DFT results

crystal  space group  case  theory  remark  result
gaseous TaCl4(OPh)  -  name: tetrachloro(phenoxo)tantalum  binary-encounter-Bethe (BEB) theory on Hartree-Fock orbitals with an ωB97M-V threshold  not checked against measurements; Hartree-Fock's electronic state may differ from DFT's  peak total electron-impact ionization cross section 28.1 Å²; electron energy at the peak of the ionization cross section 76 eV
gas-phase dissociative ionization e⁻ + SnMe → Sn + CH3⁺ + 2 e⁻  -  -  r2SCAN-D4//ωB97X-D3(BJ)  not checked against measurements; an atom's spin-orbit lowering may be too small  thermochemical threshold energy at 0 K 12.26 eV
the gas-phase ion-pair formation e⁻ + NbO(OH) → NbO⁺ + OH⁻ + e⁻  -  -  B2GP-PLYP-D3(BJ)//ωB97X-D3(BJ)  not checked against measurements  thermochemical threshold energy at 0 K 10.06 eV
cobalt disilicide  Fm$\bar{3}$m  suspended (111)-oriented film, 0.61 nm in thickness,, 6 atomic layers, Si termination top and bottom, bulk-truncated d$_{12}$(Si–Co) = 0.77 Å  PBEsol on rescaled r2SCAN geometries  not checked against measurements  excess energy over the bulk crystal (0 K) 0.420 eV/atom; excess energy per nominal surface area (0 K) 1.65 J/m²
CH2CCH adsorbed on Al-terminated θ-CuAl2(001)  -  -  rev-vdW-DF2  -  net Bader charge on the adsorbate -2.29 e; work function change on adsorption (one adsorbate per 1.46 nm²) -0.03 eV; highest harmonic wavenumber of the adsorbate 2999 cm-1
gas-phase dissociation SiMe(NH2)⁺ → SiMe⁺ + NH2  -  -  ωB97M-V//ωB97X-D3(BJ)  not checked against measurements  dissociation energy at 0 K 3.44 eV
Sn-substituted perovskite CaTiO$_3$ (3 Sn on Ti sites per 8 formula units)  -  single quasirandom configuration, fully relaxed at zero pressure  r2SCAN+rVV10  not checked against measurements  energy relative to 0.625 perovskite CaTiO3 + 0.375 perovskite CaSnO3 38.9 meV per formula unit
C$_2$H$_2$/Mo(110)  -  -  detailed balance with unit sticking on r2SCAN+rVV10//rev-vdW-DF2  the same calculation in rev-vdW-DF2 missed its lab check on binding energies  log10 of the desorption rate constant in s⁻¹ (200 °C) -30.1; log10 of the desorption rate constant in s⁻¹ (300 °C) -21.9; log10 of the desorption rate constant in s⁻¹ (400 °C) -16.1
substitutional W on the Mo site in freestanding 2H-MoS$_2$ monolayer  -  -  rev-vdW-DF2  a lower bound, as the guest's own compounds aren't counted; not checked against measurements  formation energy when neutral (Mo-rich, with W from bcc W) 0.17 eV; formation energy when neutral (S-rich, with W from bcc W) -2.51 eV
an isolated pair of neutral Si atoms  -  lowest electronic state found, head-on collision, by centre-of-mass energy  scalar-relativistic PBE0  not checked against measurements  distance of closest approach (at 1 eV) 1.634 Å; distance of closest approach (at 3 eV) 1.552 Å; distance of closest approach (at 10 eV) 1.379 Å; distance of closest approach (at 30 eV) 1.138 Å; distance of closest approach (at 100 eV) 0.834 Å; distance of closest approach (at 300 eV) 0.606 Å
surface reaction SiCl$_2$N(C(CH$_3$)(NCH(CH$_3$)$_2$))(CH(CH$_3$)$_2$)(ads) → iPr-amd(ads) + SiCl$_2$(ads) on the Ni/Si termination of NiSi(111)  -  iPr-amd: N,N'-diisopropylacetamidinate  rev-vdW-DF2  not checked against measurements  reaction energy (each species adsorbed separately) -0.57 eV
Cl-covered Al(111) (0.9 Cl atoms per nm² on the terrace)  -  etch step *AlCl + *Cl → AlCl2(g) (the Al is an adatom, and takes Cl from the terrace), surface area of 1.10 nm² per cell  r2SCAN+rVV10  not checked against measurements; the open-shell product is less sure  reaction energy (to the separated products) 1.88 eV; desorption energy of the gaseous product 2.23 eV
the gas-phase ion-pair formation e⁻ + CH2SiMe3 → CH3Si(CH2)CH3⁺ + CH3⁻ + e⁻  -  parent molecule: trimethylsilylmethyl radical  B2GP-PLYP-D3(BJ)//ωB97X-D3(BJ)  not checked against measurements  thermochemical threshold energy at 0 K 9.93 eV
gaseous HfClBr2⁺  -  singlet, cation of: dibromochlorohafnium  ωB97X-D3(BJ)  -  harmonic wavenumber (mode 1 of 6 in ascending order) 59 cm-1; harmonic wavenumber (mode 2 of 6 in ascending order) 77 cm-1; harmonic wavenumber (mode 3 of 6 in ascending order) 95 cm-1; harmonic wavenumber (mode 4 of 6 in ascending order) 299 cm-1; harmonic wavenumber (mode 5 of 6 in ascending order) 324 cm-1; harmonic wavenumber (mode 6 of 6 in ascending order) 448 cm-1
dissociative ionization of gaseous CrCl by electron impact to give Cr + Cl⁺ + 2 e⁻  -  -  B2GP-PLYP-D3(BJ)//ωB97X-D3(BJ)  not checked against measurements  thermochemical threshold energy at 0 K 16.73 eV
Al8Mo3  C2/m  -  PBEsol  it has a gap in HSE06, so may be no metal  lattice constant a 9.1635 Å; lattice constant b 3.6245 Å; lattice constant c 10.0059 Å